Computed values

Ag2TiF6 [#136], Ga_Ti defect
functional: r2SCAN with HSE06 band edges
remark: further charges may be stable
(0/−) thermodynamic transition level above the valence band edge: 1.76 eV
(0/−) thermodynamic transition level below the conduction band edge: 2.46 eV